DFT results

Q: What does rev-vdW-DF2 give for the (010) surface of SrCa2In2Ge [Cmcm] (17.5 Å film) (remark: doubtful: it includes the strain energy of another functional's geometry)?
A: The surface formation energy is 0.52 J/m².

Task: estimate the r2SCAN result for hexagonal SrAuP(11-20) surface [P-6m2] (4.3 Å thick film).
Answer: surface formation energy 0.86 J/m²

Task: estimate the HISS result for tetragonal Hf2Ti2BiSb(100) surface [I4mm] (7.9 Å thick film) (remark: doubtful: it includes the strain energy of another functional's geometry).
Answer: surface formation energy 1.76 J/m²

Task: estimate the PET-OMAD-S (machine-learned potential) result for the (001) surface of Ca3MgIn [Cmcm] (5.4 Å film).
Answer: surface formation energy 0.51 J/m²

Task: estimate the PBEsol result for orthorhombic Ni5Ge(010) surface [Cmmm] (5.2 Å thick film).
Answer: surface formation energy 2.69 J/m²

Task: estimate the HSE12s result for orthorhombic La2NiSn4(110) surface [Amm2] (4.8 Å thick film) (remark: doubtful: it includes the strain energy of another functional's geometry).
Answer: surface formation energy 0.99 J/m²

Task: estimate the r2SCAN+SOC result for tetragonal PdPtGe(100) surface [P4/nmm] (9.6 Å thick film).
Answer: surface formation energy 1.35 J/m²

Task: estimate the r2SCAN result for trigonal KLi2LuSb2(11-20) surface [P-3m1] (4.6 Å thick film).
Answer: surface formation energy 0.54 J/m²

Task: estimate the BEEF-vdW result for cubic AgAuPdSn(110) surface [F-43m] (13.8 Å thick film) (remark: doubtful: it includes the strain energy of another functional's geometry).
Answer: surface formation energy 0.57 J/m²

Task: estimate the WC result for tetragonal Cu8Sn(001) surface [I4/mmm] (7.4 Å thick film) (remark: doubtful: it includes the strain energy of another functional's geometry).
Answer: surface formation energy 1.74 J/m²

Q: What does HSE06 give for trigonal TiNi2Si6(10-10) surface [P-3m1] (9.6 Å thick film) (remark: doubtful: it includes the strain energy of another functional's geometry)?
A: The surface formation energy is 1.53 J/m².

Q: What does HSE06 give for tetragonal HgS(110) surface [P42/mnm] (12.7 Å thick film) (remark: doubtful: it includes the strain energy of another functional's geometry)?
A: The surface formation energy is 0.20 J/m².